DFT results

harmonic transition-state theory on rev-vdW-DF2 predicts that Si₂H₆* dissociation to 2 SiH₃* on the Si termination of TaSi₂(10-12) (remark: this method missed its lab check on barriers; an adsorbate has partly split; it probably has a faster way to split; no saddle, as the path falls straight to the products) has a log10 of the forward rate constant in s⁻¹ (200 °C) of 11.0, a log10 of the forward rate constant in s⁻¹ (300 °C) of 11.3 and a log10 of the forward rate constant in s⁻¹ (400 °C) of 11.4.
HSE06 gives Ta replacing Hf in HfO₄Zr (space group #7) (chemically ordered alloy, most stable configuration at every charge state) (remark: the supercell may bias an open shell's anisotropy; not checked against measurements) a transition level above the valence band top at a hydrostatic volume change of -1.5% (+1/0) of 4.708 eV, a transition level above the valence band top at a hydrostatic volume change of +1.5% (+1/0) of 4.641 eV, a transition level above the valence band top at -2% biaxial strain in the (001) plane (+1/0) of 4.699 eV, a transition level above the valence band top at +2% biaxial strain in the (001) plane (+1/0) of 4.674 eV, a transition level above the valence band top at -1% strain under uniaxial stress along [100] (+1/0) of 4.638 eV and a transition level above the valence band top at +1% strain under uniaxial stress along [100] (+1/0) of 4.700 eV.
transition-state theory on rev-vdW-DF2//r2SCAN+rVV10 gives the reaction [C2H3O2]* + HfCp(NMe2)3 → NMe2* + [C2H3O2]Hf(C5H5)(NMe2)2* (HfCp(NMe2)3 = (cyclopentadienyl)tris(dimethylamido)hafnium) at a full inhibitor layer of acetic acid (bound by AcOH → C2H3O2* + ½ H2; 6.7 per nm²) on bare Cu(111) (1.48 nm² cell, gas at 10 Pa) (remark: not checked against measurements; a surface atom is drawn up, over an unknown barrier; from a constrained structure, not a true saddle; the final products' energy is unknown; with estimated vibrations) a log10 of the net rate per site in s⁻¹, ignoring competing reactions (150 °C) of -27.9, a log10 of the net rate per site in s⁻¹, ignoring competing reactions (250 °C) of -23.1 and a log10 of the net rate per site in s⁻¹, ignoring competing reactions (350 °C) of -19.7.
optB88-vdW//r2SCAN+rVV10 gives the reaction [C2H6N]* + AlMe2(OiPr) → Me* + [C2H6N]AlMe(OiPr) (AlMe2(OiPr) = isopropoxodimethylaluminium) at a full inhibitor layer of bis(dimethylamino)dimethylsilane (bound by SiMe2(NMe2)2 → SiC4H12N* + C2H6N*; 1.3 per nm²) on clean (110) surface of tungsten (cell footprint 1.48 nm²) (remark: not checked against measurements; the separated products may be too high) a reaction energy (from the separated reactants to the separated products) of 0.91 eV.
r2SCAN gives an Sb atom inserted into amorphous Si₂N₂O (q = +1, average of the lowest-energy sites of the cells) (remark: a learned potential made the glass; the guest binds to a flaw of the glass in some cells) a Bader charge of Sb of 1.03 e and a net spin moment of 0 μB.
harmonic transition-state theory on rev-vdW-DF2 predicts that Mo(NH)Br₂_ads + H_ads → Mo(NH)Br_ads + HBr_ads on Mo₂N(001) (β phase, Mo/N-terminated) (remark: this method missed its lab check on barriers; close to its periodic image, so may depend on the cell's size; probably too high; no saddle, and the path may rise further) has a log10 of the forward rate constant in s⁻¹ (200 °C, per site at unit coverages) of -8.5, a log10 of the forward rate constant in s⁻¹ (300 °C, per site at unit coverages) of -4.4, a log10 of the forward rate constant in s⁻¹ (400 °C, per site at unit coverages) of -1.5 and a log10 of the backward rate constant in s⁻¹ (300 °C, per site at unit coverages) of 8.3.
RPBE//rev-vdW-DF2 gives SiBrN(CH₃)₂ on the Mo/Si-terminated (110) surface of tetragonal MoSi₂ (remark: the same calculation in rev-vdW-DF2 missed its lab check) a formation energy (against CH4(g), NH3(g), SiH4(g), HBr(g) and H2(g)) of 0.80 eV.
rev-vdW-DF2 predicts that the reaction cyclo[CH(SiI2)CHCHCHCH]* → (Cp)* + SiI2* on Si-terminated C54-TiSi2(111) (remark: this method missed its lab check) has an activation barrier from the adsorbed reactant of 0.37 eV.